Computed values

tetragonal ordered Hf0.25Ti0.25Zr0.5TaGe (P4mm), +2% uniaxial strain along [100]
functional: DFT (PBEsol)
V/N: 18 Å^3/atom

monoclinic Ag2MnSb2Se6 (C2/m)
functional: MS0
remark: doubtful: it includes the strain energy of another functional's geometry
formation energy from the elements: -0.2 eV per atom